DFT results

SnF3⁺ + F + 2e⁻ channel in electron ionization of gaseous SnF4 by CCSD(T)//ωB97X-D3(BJ) (remark: not checked against measurements) → 0 K thermochemical limit for the reaction 14.77 eV